A15 PtTi3; r2SCAN meta-GGA; E_form: -0.69 eV per atom
S6O17 in #1; derived from HSE06, and from the study of self-trapping (r²SCAN+rVV10, with the carrier's self-interaction removed), with any spin-orbit correction; calculated energy gap, corrected for any spin-orbit coupling, minus the depth of the self-trapped hole (STH) state measured from the VBM: 2.96 eV
ordered Cs0.5Rb0.5Hf2Zr2N5 in #10; r²SCAN+rVV10; bulk modulus: 175 GPa
(0001)-oriented Zr5C4 surface in #166; r2SCAN meta-GGA; specific surface energy: 1.34 J m⁻²
ordered MnO3Br0.0625Cl0.9375 in #6; HSE06+D3; calculated band gap: 2.85 eV
B5O3N3 in #189; r2SCAN meta-GGA; shear modulus: 70 GPa; Young's modulus: 168 GPa
Be2Pt3Th in #191, neutral Pt vacancy; DFT (PBEsol); net magnetic moment of the vacancy supercell relative to the pristine supercell: 0.00 μB
Ag12Ir11AsS24 in P-3m1; r²SCANh; calculated energy gap including spin-orbit interaction: 0.84 eV; mass per unit volume: 7.47 g/cc; E_hull (compound itself excluded from the hull): 31 meV/atom
DyCuS2 in R-3m; r2SCAN meta-GGA (remark: 4f moments left out); magnetic moment per atom: 0.00 Bohr magnetons per atom
(100)-oriented Ti5Tl2O11 surface in #11; r²SCAN+U+rVV10; ionization energy: 6.25 eV
Zr3ScO4 in #221; r2SCAN meta-GGA; V/N: 11.7 Å³ per atom
ordered GeTe0.25Se0.75 in #31; HSE06 hybrid DFT; calculated min. direct gap: 0.94 eV; calculated energy gap including spin-orbit interaction: 0.82 eV
IrNi8Co3Sb12 in #162; r2SCAN meta-GGA; V/N: 17.2 Å³ per atom
Ta2MnO6 in #136; PBE0; magnetic moment per atom: 0.00 Bohr magnetons per atom
(101)-oriented Ga16Zn5Ge3As24 surface in #3; r2SCAN meta-GGA; specific surface energy: 0.89 J m⁻²
AlCa2Li3As2Se2 in #10; r²SCAN+rVV10; magnetic moment per atom: 0.00 Bohr magnetons per atom